Calculated properties

Q: What does r2SCAN+rVV10 give for tetragonal Br2ClRbSn (space group I4/mcm, No. 140)?
A: The mean Bader atomic volume of rubidium is 32.3 Å^3, the mean Bader atomic volume of tin is 22.0 Å^3, the mean Bader atomic volume of bromine is 41.5 Å^3 and the mean Bader atomic volume of chlorine is 37.7 Å^3.

Q: What does r2SCAN+rVV10 give for rhombohedral AuBi2Cs5 (space group R-3m, No. 166)?
A: The mean Bader atomic volume of cesium is 41.8 Å^3, the mean Bader atomic volume of gold is 38.6 Å^3 and the mean Bader atomic volume of bismuth is 60.2 Å^3.

Task: estimate the r2SCAN meta-GGA result for trigonal Nb3V2W4 (space group P-3m1, No. 164).
Answer: mean Bader atomic volume of niobium 14.7 Å^3, mean Bader atomic volume of vanadium 10.9 Å^3 and mean Bader atomic volume of tungsten 19.3 Å^3

Task: estimate the r2SCAN+rVV10 result for monoclinic Ba2S6ScU (space group P21/c, No. 14).
Answer: mean Bader atomic volume of barium 26.8 Å^3, mean Bader atomic volume of scandium 10.0 Å^3, mean Bader atomic volume of uranium 17.9 Å^3 and mean Bader atomic volume of sulfur 29.3 Å^3

Q: What does r2SCAN meta-GGA give for tetragonal Ca2Ga4NiRh3 (space group P-4m2, No. 115)?
A: The mean Bader atomic volume of calcium is 13.5 Å^3, the mean Bader atomic volume of nickel is 16.1 Å^3, the mean Bader atomic volume of rhodium is 23.1 Å^3 and the mean Bader atomic volume of gallium is 15.9 Å^3.

Q: What does r2SCAN+rVV10 give for tetragonal BiIn2S4 (space group P4/nnc, No. 126)?
A: The mean Bader atomic volume of bismuth is 28.8 Å^3, the mean Bader atomic volume of indium is 17.6 Å^3 and the mean Bader atomic volume of sulfur is 30.3 Å^3.

Task: estimate the r2SCAN meta-GGA result for tetragonal C2N10Sr11 (space group P42/mnm, No. 136).
Answer: mean Bader atomic volume of strontium 20.1 Å^3, mean Bader atomic volume of carbon 7.4 Å^3 and mean Bader atomic volume of nitrogen 22.2 Å^3

Q: What does r2SCAN+rVV10 give for cubic HgMg3Te4 (space group P-43m, No. 215)?
A: The mean Bader atomic volume of magnesium is 7.6 Å^3, the mean Bader atomic volume of mercury is 29.7 Å^3 and the mean Bader atomic volume of tellurium is 54.3 Å^3.

Q: What does r2SCAN+U give for monoclinic CaCe2K3O6 (space group C2/m, No. 12)?
A: The mean Bader atomic volume of potassium is 19.2 Å^3, the mean Bader atomic volume of calcium is 12.3 Å^3, the mean Bader atomic volume of cerium is 17.1 Å^3 and the mean Bader atomic volume of oxygen is 16.6 Å^3.

Task: estimate the r2SCAN meta-GGA result for SrVSeO6 (space group P-31c).
Answer: mean Bader atomic volume of strontium 17.5 Å^3, mean Bader atomic volume of vanadium 6.8 Å^3, mean Bader atomic volume of selenium 6.5 Å^3 and mean Bader atomic volume of oxygen 14.1 Å^3

Q: What does r2SCAN meta-GGA give for tetragonal As2FeRuSr (space group I-4m2, No. 119)?
A: The mean Bader atomic volume of strontium is 19.1 Å^3, the mean Bader atomic volume of iron is 12.5 Å^3, the mean Bader atomic volume of ruthenium is 19.1 Å^3 and the mean Bader atomic volume of arsenic is 24.0 Å^3.

Task: estimate the r2SCAN meta-GGA result for monoclinic CoIrTa (space group C2/m, No. 12).
Answer: mean Bader atomic volume of tantalum 12.4 Å^3, mean Bader atomic volume of cobalt 11.9 Å^3 and mean Bader atomic volume of iridium 19.5 Å^3

Q: What does r2SCAN meta-GGA give for cubic CaO4Y2 (space group Fd-3m, No. 227)?
A: The mean Bader atomic volume of calcium is 14.4 Å^3, the mean Bader atomic volume of yttrium is 12.5 Å^3 and the mean Bader atomic volume of oxygen is 17.8 Å^3.

Task: estimate the r2SCAN+U result for orthorhombic MoO6Sr2Ti (space group Pmmm, No. 47).
Answer: mean Bader atomic volume of strontium 15.9 Å^3, mean Bader atomic volume of titanium 6.7 Å^3, mean Bader atomic volume of molybdenum 9.9 Å^3 and mean Bader atomic volume of oxygen 12.6 Å^3

Task: estimate the r2SCAN+U result for V6(P3O10)(P2O7)2 (space group P21/m).
Answer: mean Bader atomic volume of vanadium 10.3 Å^3, mean Bader atomic volume of phosphorus 2.7 Å^3 and mean Bader atomic volume of oxygen 14.2 Å^3

Task: estimate the r2SCAN meta-GGA result for monoclinic C3In3Nb2Zr4 (space group C2/c, No. 15).
Answer: mean Bader atomic volume of zirconium 14.2 Å^3, mean Bader atomic volume of niobium 15.4 Å^3, mean Bader atomic volume of indium 26.8 Å^3 and mean Bader atomic volume of carbon 13.6 Å^3

Q: What does r2SCAN meta-GGA give for hexagonal GaIrMg (space group P-6m2, No. 187)?
A: The mean Bader atomic volume of magnesium is 5.5 Å^3, the mean Bader atomic volume of iridium is 26.4 Å^3 and the mean Bader atomic volume of gallium is 15.7 Å^3.

Q: What does r2SCAN meta-GGA give for tetragonal Mn12Nd (space group I-4m2, No. 119)?
A: The mean Bader atomic volume of neodymium is 20.2 Å^3 and the mean Bader atomic volume of manganese is 16.1 Å^3.

Task: estimate the r2SCAN+rVV10 result for BaBi2O4 (space group C2/m).
Answer: mean Bader atomic volume of barium 23.2 Å^3, mean Bader atomic volume of bismuth 23.6 Å^3 and mean Bader atomic volume of oxygen 15.4 Å^3

Q: What does r2SCAN meta-GGA give for La2Mg15Ag2 (space group R-3m)?
A: The mean Bader atomic volume of lanthanum is 30.0 Å^3, the mean Bader atomic volume of magnesium is 13.4 Å^3 and the mean Bader atomic volume of silver is 35.9 Å^3.

Task: estimate the r2SCAN meta-GGA result for SnP4O11 (space group Cmce).
Answer: mean Bader atomic volume of tin 23.2 Å^3, mean Bader atomic volume of phosphorus 3.0 Å^3 and mean Bader atomic volume of oxygen 17.1 Å^3

Task: estimate the r2SCAN+U result for orthorhombic Cs3FeO4 (space group Imm2, No. 44).
Answer: mean Bader atomic volume of cesium 35.2 Å^3, mean Bader atomic volume of iron 8.7 Å^3 and mean Bader atomic volume of oxygen 18.1 Å^3

Q: What does r2SCAN+rVV10 give for hexagonal CaLaTe2 (space group P63/mmc, No. 194)?
A: The mean Bader atomic volume of calcium is 14.5 Å^3, the mean Bader atomic volume of lanthanum is 27.9 Å^3 and the mean Bader atomic volume of tellurium is 44.6 Å^3.

Task: estimate the r2SCAN+U result for triclinic CoEu2O14S2Te2 (space group P-1, No. 2).
Answer: mean Bader atomic volume of europium 15.2 Å^3, mean Bader atomic volume of cobalt 8.5 Å^3, mean Bader atomic volume of tellurium 19.0 Å^3, mean Bader atomic volume of sulfur 3.5 Å^3 and mean Bader atomic volume of oxygen 15.0 Å^3